Relaxed structures from a DFT study of one V atom on free-standing monolayer 1H-MoTe2 with one Mo vacancy

They can include metastable forms and reference structures, such as a clean host or a free molecule. Learned potentials proposed many of the starting structures, and made any amorphous part.

A slab (Mo20Te42V, net moment 1 μB), relaxed in r2SCAN+rVV10:
63
Lattice="15.928 3.0653 0 -10.6187 12.2614 0 0 0 18" pbc="T T F"
Te 1.795 5.213 6.325
Te -5.21 11.201 6.321
Te 7.078 2.049 6.415
Te -1.716 5.107 6.397
Te 8.855 5.12 6.435
Te 5.322 5.161 6.424
Te -3.52 8.141 6.427
Te -7.039 8.202 6.378
Te 0.013 8.174 6.43
Te 3.557 8.225 6.431
Te 7.101 8.22 6.429
Te 10.642 8.153 6.446
Te -1.755 11.223 6.428
Te 1.733 11.213 6.391
Te -0.035 14.277 6.445
Te 3.551 2.071 6.455
Te 12.43 5.081 6.482
Te 5.293 11.308 6.454
Te 0.109 1.98 6.581
Te -8.844 11.379 6.582
Te 3.527 14.291 6.586
Mo -1.736 3.148 8.241
Mo 5.343 3.111 8.205
Mo 8.807 3.079 8.234
Mo 1.831 3.324 8.205
Mo -3.492 6.101 8.226
Mo 0.05 6.125 8.22
Mo 10.608 6.112 8.25
Mo 3.524 6.171 8.215
Mo 7.095 6.171 8.226
Mo -5.288 9.222 8.207
Mo -1.766 9.179 8.219
Mo 1.763 9.218 8.233
Mo 5.328 9.236 8.222
Mo 8.884 9.245 8.218
Mo -6.821 12.205 8.191
Mo -3.533 12.247 8.216
Mo 0.014 12.207 8.243
Mo 3.405 12.19 8.25
Mo 7.164 12.229 8.21
Mo 12.293 3.025 8.262
Te 0.133 1.954 9.813
Te -8.866 11.388 9.775
Te 3.548 2.058 9.942
Te 7.035 2.042 10.017
Te 5.309 5.148 10.004
Te 8.826 5.126 10.038
Te 12.428 5.131 10.016
Te -7.036 8.212 10.042
Te -3.532 8.153 10.006
Te 0.004 8.169 10.016
Te 3.565 8.211 10.014
Te 7.102 8.225 10.013
Te 10.631 8.189 10.014
Te -1.786 11.2 10.02
Te 5.323 11.296 9.997
Te -0.123 14.242 10.019
Te 3.533 14.295 10.033
Te -1.707 5.14 10.056
Te 1.797 5.2 10.099
Te -5.236 11.204 10.087
Te 1.73 11.195 10.099
V 12.315 2.971 11.679

A slab (Mo20Te42V, net moment 3 μB), relaxed in r2SCAN+rVV10:
63
Lattice="15.928 3.0653 0 -10.6187 12.2614 0 0 0 18" pbc="T T F"
Te 3.328 14.204 6.379
Te -0.136 14.261 6.439
Te 12.407 5.126 6.538
Te -1.772 5.189 6.516
Te 1.689 11.172 6.453
Te 7.014 2.033 6.6
Te 1.761 5.082 6.604
Te 5.285 5.092 6.617
Te 8.822 5.1 6.557
Te -7.033 8.184 6.599
Te -3.554 8.188 6.615
Te 0.005 8.156 6.592
Te 3.562 8.187 6.59
Te 7.079 8.183 6.608
Te 10.625 8.189 6.577
Te -1.814 11.218 6.566
Te -0.036 2.029 6.677
Te 3.503 1.98 6.682
Te -5.365 11.234 6.676
Te 5.414 11.296 6.66
Te -9.022 11.339 7.03
Mo 12.175 2.999 8.24
Mo 3.383 12.173 8.245
Mo -1.772 3.218 8.327
Mo 10.603 6.123 8.333
Mo -0.008 12.264 8.316
Mo 8.832 3.04 8.353
Mo 5.281 3.057 8.433
Mo -3.513 6.126 8.386
Mo -0.018 6.111 8.389
Mo 7.084 6.121 8.385
Mo 3.52 6.155 8.399
Mo -1.758 9.194 8.382
Mo 1.778 9.212 8.368
Mo 5.311 9.185 8.41
Mo 8.875 9.198 8.398
Mo -3.527 12.254 8.402
Mo 1.817 3.103 8.463
Mo -5.306 9.17 8.458
Mo 7.295 12.213 8.513
Mo -7.009 12.269 8.563
Te 3.733 14.504 9.595
Te -0.014 2.012 10.072
Te 12.409 5.066 10.052
Te 5.27 11.332 10.107
Te 7.093 2.048 10.19
Te -1.761 5.12 10.227
Te 5.307 5.132 10.19
Te 8.868 5.089 10.152
Te 1.76 5.152 10.221
Te 10.647 8.124 10.166
Te -3.49 8.152 10.202
Te 0.019 8.178 10.169
Te 3.525 8.19 10.194
Te 7.094 8.159 10.184
Te -1.728 11.242 10.16
Te 1.74 11.272 10.159
Te -0.022 14.276 10.162
Te 3.551 2.086 10.298
Te -6.967 8.059 10.312
Te -5.184 11.213 10.273
Te -8.495 11.069 10.602
V 5.089 13.594 11.621

A slab (Mo20Te42V, net moment 1 μB), relaxed in r2SCAN+rVV10:
63
Lattice="15.928 3.0653 0 -10.6187 12.2614 0 0 0 18" pbc="T T F"
Te -1.763 5.23 7.111
Te -7.041 8.141 7.146
Te -5.295 11.221 7.146
Te -0.11 14.236 7.11
Te 7.048 2.033 7.215
Te 0.041 2.142 7.206
Te 3.524 2.058 7.202
Te 5.32 5.122 7.204
Te 8.882 5.085 7.205
Te 1.781 5.19 7.18
Te 10.655 8.136 7.199
Te -3.563 8.185 7.223
Te 0.002 8.196 7.198
Te 3.555 8.197 7.199
Te 7.111 8.17 7.22
Te -1.797 11.221 7.197
Te 1.708 11.213 7.173
Te 5.307 11.243 7.211
Te 3.478 14.22 7.204
Te 12.51 5.033 7.311
Te -8.864 11.245 7.383
Mo 12.173 2.824 9
Mo 8.845 3.031 9
Mo 5.287 3.08 8.999
Mo 1.823 3.204 8.999
Mo -1.676 3.367 9
V 14.542 3.862 9.001
Mo -3.524 6.124 8.999
Mo 7.107 6.11 8.999
Mo 10.648 6.105 8.999
Mo -0.011 6.166 9
Mo 3.548 6.164 8.999
Mo -5.362 9.222 8.997
Mo -1.771 9.198 8.999
Mo 1.764 9.207 8.999
Mo 5.322 9.198 8.999
Mo 8.908 9.202 8.999
Mo 3.449 12.149 8.999
Mo 7.171 12.122 8.996
Mo -3.565 12.226 8.999
Mo -6.932 12.27 8.996
Mo -0.042 12.254 9
Te -8.866 11.246 10.606
Te 12.509 5.034 10.69
Te 7.047 2.033 10.783
Te 0.04 2.143 10.795
Te 3.523 2.055 10.794
Te 5.32 5.122 10.795
Te 8.882 5.085 10.794
Te 1.78 5.19 10.819
Te -7.042 8.143 10.848
Te 10.655 8.137 10.799
Te -3.565 8.186 10.774
Te 0.002 8.197 10.801
Te 3.555 8.198 10.799
Te 7.111 8.17 10.778
Te -5.299 11.22 10.849
Te -1.799 11.22 10.802
Te 1.707 11.213 10.826
Te 5.309 11.245 10.785
Te 3.476 14.219 10.798
Te -1.763 5.232 10.888
Te -0.112 14.235 10.89

A slab (Mo20Te42V, net moment 3 μB), relaxed in r2SCAN+rVV10:
63
Lattice="15.928 3.0653 0 -10.6187 12.2614 0 0 0 18" pbc="T T F"
Te -0.002 2.014 7.212
Te 3.545 2.049 7.192
Te 7.073 2.041 7.206
Te 10.613 2.042 7.2
Te -1.772 5.1 7.205
Te 1.768 5.1 7.205
Te 5.308 5.115 7.205
Te 8.848 5.108 7.207
Te 12.379 5.116 7.192
Te -7.066 8.171 7.18
Te -3.542 8.176 7.208
Te 0 8.171 7.206
Te 3.535 8.178 7.203
Te 7.077 8.181 7.205
Te 10.614 8.18 7.204
Te -5.304 11.239 7.197
Te -1.765 11.239 7.204
Te 1.754 11.232 7.178
Te -8.86 11.253 7.244
Te 5.306 11.252 7.214
Te 3.548 14.318 7.243
V -0.002 0.034 9
Mo -1.786 3.055 9
Mo 1.782 3.054 9
Mo 5.301 3.071 9
Mo 8.842 3.057 9
Mo 12.351 3.095 9
Mo -3.542 6.13 9
Mo -0.001 6.125 9
Mo 3.534 6.136 9
Mo 7.081 6.137 9
Mo 10.62 6.138 9
Mo -5.325 9.197 9
Mo -1.769 9.198 9
Mo 1.77 9.21 9
Mo 5.304 9.199 9
Mo 8.846 9.213 9
Mo 3.487 12.226 9
Mo 7.123 12.226 9
Mo -7.04 12.289 9
Mo -3.535 12.253 9
Mo 0.013 12.255 9
Te -0.002 2.014 10.787
Te 3.545 2.049 10.808
Te 7.073 2.041 10.794
Te 10.613 2.042 10.799
Te -1.772 5.1 10.795
Te 1.768 5.099 10.794
Te 5.308 5.115 10.794
Te 8.848 5.108 10.793
Te 12.379 5.116 10.807
Te -7.066 8.171 10.82
Te -3.542 8.176 10.792
Te 0 8.171 10.794
Te 3.535 8.178 10.797
Te 7.077 8.181 10.794
Te 10.614 8.18 10.796
Te -5.304 11.24 10.803
Te -1.765 11.239 10.796
Te 1.754 11.232 10.822
Te -8.86 11.253 10.755
Te 5.306 11.252 10.786
Te 3.548 14.318 10.757

A slab (Mo20Te42V, net moment 3 μB), relaxed in r2SCAN+rVV10:
63
Lattice="15.928 3.0653 0 -10.6187 12.2614 0 0 0 18" pbc="T T F"
Te 0.024 2.272 6.379
Te 1.805 5.243 6.439
Te 3.551 2.014 6.539
Te -1.783 5.208 6.454
Te -5.233 11.196 6.517
Te 7.094 2.026 6.578
Te 5.32 5.132 6.557
Te 8.862 5.1 6.609
Te 10.624 8.144 6.591
Te -7.093 8.19 6.605
Te -3.552 8.174 6.593
Te 0.009 8.217 6.567
Te 3.568 8.231 6.6
Te 7.082 8.199 6.617
Te -1.746 11.24 6.615
Te -0.009 14.255 6.6
Te 12.39 4.985 6.661
Te -8.838 11.273 6.678
Te 1.798 11.285 6.677
Te 5.278 11.298 6.683
Te 3.718 14.4 7.031
Mo -1.763 3.239 8.245
Mo 1.824 3.278 8.241
Mo 5.316 3.077 8.333
Mo 0.012 6.131 8.316
Mo -6.94 12.182 8.327
Mo 8.843 3.037 8.399
Mo -3.525 6.111 8.369
Mo 7.074 6.126 8.385
Mo 10.614 6.13 8.41
Mo 3.531 6.152 8.354
Mo -5.312 9.216 8.389
Mo -1.772 9.182 8.383
Mo 1.763 9.184 8.402
Mo 5.321 9.219 8.434
Mo 8.885 9.196 8.4
Mo -3.551 12.236 8.387
Mo 12.244 2.898 8.514
Mo 7.094 12.196 8.464
Mo -0.018 12.267 8.458
Mo 3.516 12.192 8.563
Te 0.081 1.77 9.594
Te 3.497 2.042 10.053
Te 12.493 5.092 10.109
Te -8.863 11.262 10.072
Te 7.026 2.039 10.167
Te -1.721 5.113 10.16
Te 1.761 5.137 10.162
Te 5.287 5.098 10.152
Te 8.833 5.098 10.184
Te -0.013 8.132 10.161
Te -7.032 8.156 10.221
Te -3.54 8.15 10.17
Te 3.542 8.155 10.19
Te 7.106 8.16 10.191
Te 10.645 8.174 10.195
Te -5.299 11.221 10.228
Te -1.809 11.203 10.203
Te 1.689 11.139 10.274
Te 5.346 11.203 10.298
Te -0.151 14.26 10.312
Te 3.219 14.078 10.603
V 14.544 4.117 11.621

A slab (Mo20Te42V, net moment 3 μB), relaxed in r2SCAN+rVV10:
63
Lattice="15.928 3.0653 0 -10.6187 12.2614 0 0 0 18" pbc="T T F"
Te -0.026 2.033 7.245
Te 3.512 2.041 7.215
Te 7.059 2.044 7.202
Te 10.608 2.051 7.203
Te -1.791 5.119 7.196
Te 1.746 5.127 7.178
Te 5.285 5.109 7.205
Te 8.825 5.11 7.207
Te 12.363 5.115 7.193
Te -3.56 8.183 7.203
Te -0.02 8.176 7.207
Te 3.517 8.173 7.206
Te 7.061 8.179 7.206
Te 10.606 8.175 7.205
Te -8.884 11.246 7.242
Te -5.314 11.235 7.178
Te -1.786 11.247 7.209
Te 1.759 11.247 7.205
Te 5.288 11.232 7.19
Te 8.834 11.241 7.203
Te 3.546 14.322 7.214
Mo -1.832 3.094 9
Mo 1.759 3.13 9
Mo 5.292 3.066 9
Mo 8.829 3.062 9
Mo 12.37 3.084 9
Mo -3.554 6.144 9
Mo -0.012 6.122 9
Mo 3.506 6.123 9
Mo 7.052 6.135 9
Mo 10.6 6.127 9
Mo -5.327 9.216 9
Mo -1.791 9.199 9
Mo 1.75 9.2 9
Mo 5.285 9.2 9
Mo 8.841 9.197 9
Mo -7.044 12.237 9
Mo 7.049 12.222 9
Mo -3.573 12.263 9
Mo -0.012 12.271 9
Mo 3.539 12.254 9
V 5.263 15.312 9
Te -0.026 2.033 10.755
Te 3.512 2.041 10.785
Te 7.059 2.044 10.798
Te 10.608 2.051 10.797
Te -1.791 5.119 10.804
Te 1.746 5.127 10.822
Te 5.285 5.109 10.796
Te 8.825 5.11 10.793
Te 12.363 5.115 10.807
Te -3.56 8.183 10.797
Te -0.02 8.176 10.793
Te 3.517 8.173 10.794
Te 7.062 8.179 10.793
Te 10.605 8.175 10.795
Te -8.884 11.245 10.758
Te -5.314 11.235 10.822
Te -1.787 11.247 10.791
Te 1.759 11.247 10.796
Te 5.288 11.232 10.81
Te 8.834 11.241 10.796
Te 3.546 14.322 10.787

A slab (Mo20Te42V, net moment 3 μB), relaxed in r2SCAN+rVV10:
63
Lattice="15.928 3.0653 0 -10.6187 12.2614 0 0 0 18" pbc="T T F"
Te -0.013 2.033 7.243
Te 3.529 2.05 7.192
Te 7.065 2.047 7.205
Te -1.789 5.129 7.177
Te 1.75 5.118 7.201
Te 5.288 5.112 7.207
Te 8.834 5.11 7.205
Te 12.379 5.108 7.215
Te -3.563 8.178 7.208
Te -0.023 8.173 7.203
Te 3.52 8.183 7.205
Te 7.064 8.175 7.206
Te 10.603 8.178 7.203
Te -5.335 11.247 7.204
Te -1.788 11.243 7.207
Te 1.746 11.237 7.198
Te 5.291 11.234 7.192
Te 8.822 11.248 7.204
Te -8.893 11.258 7.213
Te -0.03 14.297 7.18
Te 3.536 14.309 7.243
Mo 12.316 3.045 9
Mo -1.794 3.132 9
Mo 1.793 3.086 9
Mo 5.293 3.063 9
Mo 8.845 3.062 9
Mo -3.548 6.125 9
Mo -0.034 6.126 9
Mo 3.516 6.144 9
Mo 7.063 6.127 9
Mo 10.601 6.136 9
Mo -5.336 9.202 9
Mo -1.788 9.198 9
Mo 1.741 9.198 9
Mo 5.296 9.203 9
Mo 8.836 9.201 9
V -10.609 12.248 8.999
Mo 3.523 12.217 9
Mo -7.098 12.281 9
Mo -3.559 12.265 9
Mo -0.014 12.276 9
Mo 7.044 12.257 9
Te -0.013 2.033 10.756
Te 3.529 2.049 10.807
Te 7.065 2.047 10.795
Te -1.789 5.129 10.823
Te 1.75 5.118 10.799
Te 5.288 5.112 10.793
Te 8.834 5.11 10.796
Te 12.38 5.108 10.785
Te -3.563 8.178 10.792
Te -0.023 8.173 10.797
Te 3.52 8.183 10.795
Te 7.064 8.175 10.794
Te 10.603 8.178 10.797
Te -5.335 11.247 10.796
Te -1.788 11.243 10.793
Te 1.747 11.238 10.802
Te 5.291 11.235 10.808
Te 8.822 11.248 10.796
Te -8.893 11.258 10.786
Te -0.03 14.297 10.82
Te 3.537 14.31 10.756
